reduced-density amorphous InGaZnO4 (ρ = 4.75 g cm⁻³), In atom (bonded to 5 O; 3.92 Å from the defect) at an O vacancy holding two H (charge +2; as one H on metal and a hydroxyl; the missing O was bonded to 2 In and 1 Ga; nearest metals Ga at 1.7 Å, In at 2.0 Å, In at 2.4 Å, Ga at 3.3 Å and Zn at 3.8 Å) by LAK on r²SCAN geometries (remark: such values missed their lab check, which had only other elements; a learned potential made the glass) → quadrupole coupling C_Q of ¹¹⁵In 304 MHz